DFT results

CuBe2GaS4 [I-4] | hybrid DFT (HSE06) | calculated VBM–CBM gap 3.36 eV
TiO2 [C2/m] | hybrid DFT (HSE06) | calculated VBM–CBM gap 4.46 eV [experiment: TiO2 (phase not stated): band gap 3.2 eV (pure)]
YBeC5 [Amm2] | DFT (r2SCAN) | calculated VBM–CBM gap 0.00 eV
CuAlSi2As4 [I-4] | DD-RSH-CAM with spin-orbit coupling | calculated VBM–CBM gap 1.36 eV